First-principles data

We ran HSEsol on Mg1 Ru2 Ta1 [Fm-3m, No. 225] and found that its calculated E_gap is 0.00 eV.
We ran DFT-r2SCAN on Al5 Ir1 Ta2 [C2/m, No. 12] and found that its calculated E_gap is 0.00 eV.